Computed values

crystal	case	functional	remark	result
a-GeO2	one triplet O2 molecule, at one cell's bottleneck, in a ring of 11 Ge and 11 O atoms, centred 1.84 Å from the nearest atom of the undisturbed glass, closest contact O to O 2.43 Å	r2SCAN+rVV10	not checked against measurements; a learned potential made the glass; the search can miss sites where the gas takes an electron or reacts; the barrier is only a lower bound for its path	barrier to permeation (highest point of the easiest path through the glass, relative to the free gas) 0.98 eV; barrier to diffusion (highest point of the easiest path through the glass, relative to the lowest site) 1.28 eV; zero-point correction to the barrier to permeation 0.04 eV
a-TiSi2O6	one H2O molecule, at one cell's bottleneck, in a ring of 4 Ti, 5 Si and 9 O atoms, centred 1.92 Å from the nearest atom of the undisturbed glass, closest contact H to O 2.21 Å	rev-vdW-DF2 on r2SCAN+rVV10 geometries	not checked against measurements; a learned potential made the glass; a lower path may be missing	barrier to permeation (highest point of the easiest path through the glass, relative to the free gas) 0.07 eV; barrier to diffusion (highest point of the easiest path through the glass, relative to the lowest site) 1.32 eV
a-Al3O3N	one Kr atom, at one cell's bottleneck, in a ring of 5 Al, 3 N and 2 O atoms, centred 1.85 Å from the nearest atom of the undisturbed glass, closest contact Kr to Al 2.33 Å	rev-vdW-DF2 on r2SCAN+rVV10 geometries	not checked against measurements; a learned potential made the glass; bonds of the glass change; a lower path may be missing	barrier to permeation (highest point of the easiest path through the glass, relative to the free gas) 7.69 eV; barrier to diffusion (highest point of the easiest path through the glass, relative to the lowest site) 4.81 eV
a-Sc2O3	one Ne atom, at one cell's bottleneck, in a ring of 5 Sc and 5 O atoms, centred 1.52 Å from the nearest atom of the undisturbed glass, closest contact Ne to Sc 2.18 Å	r2SCAN on r2SCAN+rVV10 geometries	not checked against measurements; a learned potential made the glass; bonds of the glass change; one of the path's saddles is unconfirmed, so the barrier may be too low; a lower path may be missing	barrier to permeation (highest point of the easiest path through the glass, relative to the free gas) 2.81 eV; barrier to diffusion (highest point of the easiest path through the glass, relative to the lowest site) 2.38 eV
a-Y2Si2O7	one H2 molecule, at one cell's bottleneck, in a ring of 3 Y, 3 Si and 6 O atoms, centred 1.97 Å from the nearest atom of the undisturbed glass, closest contact H to O 1.90 Å	PBE0-D3(BJ) on r2SCAN+rVV10 geometries	not checked against measurements; a learned potential made the glass	barrier to permeation (highest point of the easiest path through the glass, relative to the free gas) 0.76 eV; barrier to diffusion (highest point of the easiest path through the glass, relative to the lowest site) 0.90 eV
a-Al2O3	one triplet O2 molecule, at the bottleneck of one simulation cell, centered 1.63 Å from the nearest atom of the unperturbed glass, shortest guest–host contact O···Al 1.92 Å	PBE0-D3(BJ) on r2SCAN+rVV10 geometries	not checked against measurements; a learned potential made the glass; bonds of the glass change; the search can miss sites where the gas takes an electron or reacts; for the intact gas, which may also react with the glass; the gas reacts beyond the saddle; the gas is partly an ion, which semilocal DFT favours; some of the gas's spin passes to the glass; a lower path may be missing	barrier to permeation (highest point of the easiest path through the glass, relative to the free gas) 5.40 eV; barrier to diffusion (highest point of the easiest path through the glass, relative to the lowest site) 4.67 eV
a-Ta2O5	one Kr atom, at one cell's bottleneck, in a ring of 6 Ta and 6 O atoms, centred 1.27 Å from the nearest atom of the undisturbed glass, closest contact Kr to O 2.65 Å	PBE0-D3(BJ) on r2SCAN+rVV10 geometries	not checked against measurements; a learned potential made the glass; bonds of the glass change	barrier to permeation (highest point of the easiest path through the glass, relative to the free gas) 3.87 eV; barrier to diffusion (highest point of the easiest path through the glass, relative to the lowest site) 4.22 eV
a-As2Se3	one NO molecule, at the bottleneck of one simulation cell, centered 1.83 Å from the nearest atom of the unperturbed glass, shortest guest–host contact N···Se 2.56 Å	rev-vdW-DF2 on r2SCAN+rVV10 geometries	not checked against measurements; a learned potential made the glass; the search can miss sites where the gas takes an electron or reacts; a lower path may be missing	barrier to permeation (highest point of the easiest path through the glass, relative to the free gas) 0.43 eV; barrier to diffusion (highest point of the easiest path through the glass, relative to the lowest site) 0.76 eV
a-MgSiO3	one triplet O2 molecule, at one cell's bottleneck, in a ring of 2 Mg, 4 Si and 6 O atoms, centred 1.97 Å from the nearest atom of the undisturbed glass, closest contact O to O 2.25 Å	r2SCAN on r2SCAN+rVV10 geometries	not checked against measurements; a learned potential made the glass; bonds of the glass change; the search can miss sites where the gas takes an electron or reacts; a lower path may be missing	barrier to permeation (highest point of the easiest path through the glass, relative to the free gas) 2.91 eV; barrier to diffusion (highest point of the easiest path through the glass, relative to the lowest site) 2.34 eV
amorphous SnO2	one H2 molecule, at one cell's bottleneck, in a ring of 5 Sn and 5 O atoms, centred 1.66 Å from the nearest atom of the undisturbed glass, closest contact H to O 1.70 Å	rev-vdW-DF2 on r2SCAN+rVV10 geometries	not checked against measurements; a learned potential made the glass; for the intact gas, which may also react with the glass	barrier to permeation (highest point of the easiest path through the glass, relative to the free gas) 1.43 eV; barrier to diffusion (highest point of the easiest path through the glass, relative to the lowest site) 1.31 eV
a-SiBCN (8 at.% H, Si28B24N54C8H10 supercell)	one NO molecule, at the bottleneck of one simulation cell, centered 1.73 Å from the nearest atom of the unperturbed glass, shortest guest–host contact O···H 2.03 Å	r2SCAN on r2SCAN+rVV10 geometries	not checked against measurements; the glass is a bond-switching model; the search can miss sites where the gas takes an electron or reacts; for the intact gas, which may also react with the glass; what the saddle joins is unconfirmed; the barrier is only a lower bound for its path; the top is approximate, as no saddle converged	barrier to permeation (highest point of the easiest path through the glass, relative to the free gas) 0.38 eV; barrier to diffusion (highest point of the easiest path through the glass, relative to the lowest site) 0.60 eV
a-Y2O3	one Ar atom	r2SCAN on r2SCAN+rVV10 geometries	not checked against measurements; a learned potential made the glass; in some cells a lower path may be missing, or the gas only turns or shifts at the saddle, or the barrier is only a lower bound for its path, or one of the path's saddles is unconfirmed, so the barrier may be too low, or what the saddle joins is unconfirmed, or the top is approximate, as no saddle converged	barrier to permeation (highest point of the easiest path through the glass, relative to the free gas, median over 5 cells) 4.15 eV; barrier to diffusion (highest point of the easiest path through the glass, relative to the lowest site, median over 5 cells) 2.82 eV
Si44O66 model of amorphous SiOₓ with x = 1.5	one He atom, at one cell's bottleneck, in a ring of 8 Si and 7 O atoms, centred 1.93 Å from the nearest atom of the undisturbed glass, closest contact He to O 2.25 Å	r2SCAN on r2SCAN+rVV10 geometries	not checked against measurements; the glass is a bond-switching model	barrier to permeation (highest point of the easiest path through the glass, relative to the free gas) 0.53 eV; barrier to diffusion (highest point of the easiest path through the glass, relative to the lowest site) 0.53 eV
silicon-rich amorphous SiN:H network in which H makes up 13% of the atoms (Si52N56H16 cell)	one H2 molecule, at one cell's bottleneck, in a ring of 9 Si and 5 N atoms, centred 1.3 Å from the nearest atom of the undisturbed glass, closest contact H to H 1.91 Å	PBE0-D3(BJ) on r2SCAN+rVV10 geometries	not checked against measurements; the glass is a bond-switching model	barrier to permeation (highest point of the easiest path through the glass, relative to the free gas) 1.02 eV; barrier to diffusion (highest point of the easiest path through the glass, relative to the lowest site) 1.19 eV
amorphous GeS2	one triplet O2 molecule, at one cell's bottleneck, centred 2.42 Å from the nearest atom of the undisturbed glass, closest contact O to S 2.94 Å	rev-vdW-DF2 on r2SCAN+rVV10 geometries	not checked against measurements; a learned potential made the glass; the search can miss sites where the gas takes an electron or reacts; the top is approximate, as no saddle converged	barrier to permeation (highest point of the easiest path through the glass, relative to the free gas) 0.36 eV; barrier to diffusion (highest point of the easiest path through the glass, relative to the lowest site) 0.60 eV